Calculated properties

germanium (Ge), Sn_{Ge}-F_{i} pair, at the measured lattice, charge +1, atom: Ge with 1 F at 1.88 Å and 3 Ge at 2.42 to 2.43 Å, 1.9 Å from the defect by r2SCAN meta-GGA → ground-state Bader charge of Ge 0.42 e, Bader charge difference Δq of Ge (defective minus pristine crystal) 0.42 e
Ge interstitial in amorphous SiOCN with an H content of 11%, 0 charge state, average over supercells by r2SCAN meta-GGA (remark: the glass is a bond-switching model) → Bader charge of Ge at the transition state of migration 0.61 e, net spin moment at the migration saddle point 0.0 μ_B, distance from Ge to its nearest atom at the transition state of migration 1.89 Å, glass strain energy at the top of the migration barrier 3.63 eV